Q: What does MGGAC give for cubic MnCo2Al [Fm-3m]?
A: The density of states N(E) averaged over approximately E_F ± 0.4 eV is 0.725 states/eV per atom, the spin polarisation near the Fermi level is 24.18 % and the largest local magnetic moment (spin contribution) is 3.031 μ_B.

Q: What does mBEEF give for monoclinic YSiGe [P2/c] ((2+2) SL)?
A: The density of states N(E) averaged over approximately E_F ± 0.4 eV is 0.348 states/eV per atom.

Q: What does r2SCAN give for tetragonal NiPtCu6 [P4/nmm] ((2+2) SL)?
A: The density of states N(E) averaged over approximately E_F ± 0.4 eV is 0.382 states/eV per atom.

Q: What does PBEsol give for orthorhombic CoGe (cobalt monogermanide) [Pnma]?
A: The density of states N(E) averaged over approximately E_F ± 0.4 eV is 0.834 states/eV per atom.

Task: estimate the LDA result for trigonal IrPtAl2 [P-3m1] ((3+3) SL).
Answer: density of states N(E) averaged over approximately E_F ± 0.4 eV 0.319 states/eV per atom

Q: What does r2SCAN give for monoclinic NbMoAs4 [P2/c] ((2+2) SL)?
A: The density of states N(E) averaged over approximately E_F ± 0.4 eV is 0.355 states/eV per atom.

Task: estimate the PBEsol result for tetragonal YNi2Si2 [P4/nmm].
Answer: density of states N(E) averaged over approximately E_F ± 0.4 eV 0.513 states/eV per atom

Task: estimate the WC result for NbPd2 [Immm].
Answer: density of states N(E) averaged over approximately E_F ± 0.4 eV 0.629 states/eV per atom

Task: estimate the r2SCAN result for tetragonal ordered Al0.5Ga0.5Te [P4/nmm] ((2+2) SL).
Answer: density of states N(E) averaged over approximately E_F ± 0.4 eV 0.396 states/eV per atom

Q: What does PBEsol give for MgCoPtIn [P4/mmm] (2 + 2 superlattice)?
A: The density of states N(E) averaged over approximately E_F ± 0.4 eV is 0.753 states/eV per atom.

Task: estimate the PBEsol result for orthorhombic MnCo3Ga2 [Cmmm].
Answer: density of states N(E) averaged over approximately E_F ± 0.4 eV 0.661 states/eV per atom, spin polarisation near the Fermi level 39.45 % and largest local magnetic moment (spin contribution) 2.724 μ_B

Q: What does HSE06 give for monoclinic PdCuTe2Se2 [P2/m] ((1+1) SL)?
A: The density of states N(E) averaged over approximately E_F ± 0.4 eV is 0.372 states/eV per atom.

Q: What does MS2 give for Sc2AgMg [Cmcm]?
A: The density of states N(E) averaged over approximately E_F ± 0.4 eV is 0.869 states/eV per atom.

Task: estimate the LDA result for orthorhombic BaCaCuZn4Ge3 [Pmm2] ((1+1) SL).
Answer: density of states N(E) averaged over approximately E_F ± 0.4 eV 0.320 states/eV per atom

Q: What does rSCAN give for cubic CdHfPd2 [Fm-3m]?
A: The density of states N(E) averaged over approximately E_F ± 0.4 eV is 0.547 states/eV per atom.

Q: What does rSCAN give for monoclinic LaScZr2P4 [P2/m] ((1+1) SL)?
A: The density of states N(E) averaged over approximately E_F ± 0.4 eV is 0.365 states/eV per atom.

Task: estimate the PBEsol+SOC result for tetragonal Mg2Cd2CoCu3 [P4mm] ((1+1) SL).
Answer: density of states N(E) averaged over approximately E_F ± 0.4 eV 0.496 states/eV per atom, largest local magnetic moment (spin contribution) 1.010 μ_B and max. abs. orbital moment on a single atom 0.112 μ_B

Task: estimate the r2SCAN result for monoclinic Hf2CuPd [P21/m] ((2+2) SL).
Answer: density of states N(E) averaged over approximately E_F ± 0.4 eV 0.507 states/eV per atom

Task: estimate the r2SCAN result for Ti4InPb [Amm2] (1 + 1 superlattice).
Answer: density of states N(E) averaged over approximately E_F ± 0.4 eV 1.003 states/eV per atom

Task: estimate the r2SCAN result for trigonal Ni2Au [P-3m1].
Answer: density of states N(E) averaged over approximately E_F ± 0.4 eV 0.952 states/eV per atom, spin polarisation near the Fermi level -68.92 % and largest local magnetic moment (spin contribution) 0.805 μ_B

Q: What does LDA give for hexagonal TiAu2 [P6/mmm]?
A: The density of states N(E) averaged over approximately E_F ± 0.4 eV is 0.724 states/eV per atom.

Q: What does TASK give for tetragonal Nb2Ru4TiAl [P4/mmm] ((1+1) SL) (remark: doubtful: the average over energy may be far from the value at the Fermi level itself, and can even change the other way)?
A: The density of states N(E) averaged over approximately E_F ± 0.4 eV is 0.631 states/eV per atom.

Q: What does rev-vdW-DF2 give for orthorhombic Nb5RuSiGe [Pmm2] ((1+1) SL)?
A: The density of states N(E) averaged over approximately E_F ± 0.4 eV is 0.538 states/eV per atom.

Task: estimate the LDA result for monoclinic La2Ni2SnSiN2 [P21/m] ((2+2) SL).
Answer: density of states N(E) averaged over approximately E_F ± 0.4 eV 0.433 states/eV per atom